First-principles data

Compound & Space group & Theory & Energy of formation [eV per atom] \\
\hline
Nb3Pd4C3 & Pbcm & DFT (r2SCAN) & -0.36 \\
CuMgNiO3 & Cm & r2SCAN+U & -1.67 \\